Within PBEsol+D3, NaLi<sub>2</sub>H<sub>3</sub>I<sub>2</sub>ClBr<sub>3</sub> [P1, no. 1] (remark: doubtful: it includes the strain energy of another functional's geometry) is found to have a ΔE<sub>mix</sub> vs. Cm Li<sub>3</sub>H<sub>3</sub>I<sub>2</sub>ClBr<sub>3</sub> and Cm Na<sub>3</sub>H<sub>3</sub>I<sub>2</sub>ClBr<sub>3</sub> of 3.288 meV/atom.

Within r²SCAN, beta-BaHfP<sub>2</sub>O<sub>8</sub> (-0.75% biaxial strain in the (0001) plane) is found to have a relative change in the (0001) interplanar spacing of 0.604 %.

GaAl<sub>2</sub>Sb<sub>3</sub> [I-4m2, no. 119] was studied in MS0, where its calculated energy gap equals 1.02 eV.

Within GGA-PBEsol, CaPbCdO<sub>2</sub>Br<sub>2</sub> [Cm, no. 8] is found to have an ε(0) of 18.2.

FrAtBrCl [R3m, no. 160] was studied in GGA-PBEsol, where its volume per atom equals 38.6 A^3/atom.

Within HSE, NbRu<sub>2</sub>Al [Fm-3m, no. 225] (-0.8% uniaxial strain along [001]) (remark: doubtful) is found to have a calculated energy gap of 0.24 eV.

Within r²SCAN, Fr2NbSeCl5 [I4mm] (-3% uniaxial strain along [001]) is found to have an average Poisson strain of 1.018 %.

OsRuAs<sub>4</sub> [P2/m, no. 10] was studied in r²SCAN (remark: doubtful), where its m<sub>e</sub>* equals 0.82 m₀.

CaYCu<sub>2</sub>Ge<sub>2</sub> [P-3m1, no. 164] was studied in HSE, where its bulk elastic modulus equals 69 GPa.

Within r²SCAN, Mg3Zn3Se5Te [P3m1] is found to have a m<sub>e</sub>* of 0.17 m₀.

Within DFT-LDA, HfCuSn [F-43m, no. 216] is found to have a second-order elastic constant C<sub>44</sub> of 59.60 GPa, a VRH Poisson's ratio of 0.298, a longitudinal wave velocity of the polycrystalline aggregate of 4.556 km s⁻¹, a shear sound speed (polycrystalline) of 2.444 km s⁻¹ and a θ<sub>D</sub>^el of 307.4 K.

Ta<sub>2</sub>NbIr [Fm-3m, no. 225] was studied in r²SCAN, where its enthalpy of formation equals -0.44 eV per atom.

Within r2SCAN+rVV10, TaMoSe<sub>2</sub>Te<sub>2</sub> [P3m1, no. 156] is found to have a lowest optical phonon frequency at Γ (imaginary shown as negative) of 19.96 cm-1.

Al<sub>2</sub>AsBi [C222, no. 21] (on the lattice of Al2AsSb) was studied in HSE, where its calculated direct gap E<sub>g</sub>,dir equals 1.332 eV.

Cd<sub>2</sub>SnO<sub>4</sub> [C2/m, no. 12] was studied in r²SCAN, where its hole effective mass (harmonic mean over directions) equals 1.537 m₀.

NbNi<sub>2</sub> [Immm, no. 71] was studied in r²SCAN, where its electronic density of states near the Fermi level (within about 0.2 eV) equals 0.694 states/eV per atom, its average Fermi velocity equals 3.796 10⁵ m/s, its Hill shear modulus equals 39.54 GPa, its modulus of elasticity (Hill average) equals 108.6 GPa, its VRH Poisson's ratio equals 0.374 and its longitudinal wave velocity of the polycrystalline aggregate equals 4.649 km s⁻¹.

SrAuSn [P6<sub>3</sub>/mmc, no. 194] (on the lattice of BaAuSn) was studied in DFT-LDA, where its electronic density of states near the Fermi level (within about 0.2 eV) equals 0.846 states/eV per atom.

Within r²SCAN, BaSbAs [Amm2, no. 38] (at 1.5 GPa) is found to have a volume per atom of 31.6 A^3/atom.

Within GGA-PBEsol, Cs<sub>5</sub>AuO<sub>2</sub>Te [P4/mmm, no. 123] (remark: doubtful) is found to have a one-third of the trace of the high-frequency dielectric tensor of 3.821 and an orientationally averaged refractive index in the long-wavelength limit of 1.955.

Cu<sub>2</sub>GeTe<sub>3</sub> [Cm, no. 8] was studied in HSE, where its electronic density of states near the Fermi level (within about 0.4 eV) equals 0.092 states/eV per atom.

Within r²SCAN, GaGe<sub>2</sub>Sb [I-42d, no. 122] is found to have an enthalpy of formation of -0.01 eV per atom.

TiSi4C5 [P3m1] was studied in GGA-PBEsol, where its ε(0) equals 14.3.

CuV<sub>2</sub>O<sub>4</sub> [Fd-3m, no. 227] was studied in r²SCAN (remark: not the ground state), where its enthalpy of formation equals -2.16 eV per atom.

Within r²SCAN, InGa<sub>2</sub>BAs<sub>4</sub> [R3m, no. 160] (-2.4% biaxial strain in the (0001) plane) is found to have a lattice parameter a of 3.845 angstrom, a c-axis length of 39.50 angstrom, a mass per unit volume of 5.563 g/cm^3, an average nearest-neighbour interatomic distance of 2.315 angstrom, a shortest bond length from In to its first coordination sphere of 2.519 angstrom and a distance from In to its farthest first-shell neighbor of 2.602 angstrom.

YRhZn [Cmcm] was studied in PET-OMAD-S (machine-learned potential), where its volume per atom equals 18.2 A^3/atom.

SnPb5Te6 [P-31m] was studied in GFN1-xTB (tight binding), where its volume per atom equals 29.3 A^3/atom.

In4Se3 [R-3m] (on the lattice of In4Te3) was studied in r²SCAN, where its average nearest-neighbour interatomic distance equals 2.966 angstrom and its mean distance between the selenium site and the 6 closest atoms equals 3.089 angstrom.

Within HSE, Ba2SrCaS4 [P2/m] is found to have a calculated direct gap E<sub>g</sub>,dir of 3.143 eV.

ScHf<sub>3</sub>N<sub>2</sub>S<sub>2</sub> [P3m1, no. 156] was studied in BEEF-vdW, where its enthalpy of formation equals -1.60 eV per atom.

CsRbPtC<sub>2</sub> [P3m1, no. 156] was studied in GGA-PBEsol, where its volume per atom equals 27.0 A^3/atom.

Within PBEsol+DMFT, Mg<sub>2</sub>VTaN<sub>4</sub> [P2/m, no. 10] is found to have a largest long-lived d-shell local moment in the paramagnetic state of 1.451 μB, a max. d-shell μ<sub>inst</sub> of 2.056 μB and a QP mass enhancement of 3.361.

Within PBEsol+DMFT, LaRuBiO<sub>6</sub> [P312, no. 149] is found to have a largest long-lived d-shell local moment in the paramagnetic state of 1.515 μB and a max. d-shell μ<sub>inst</sub> of 2.098 μB.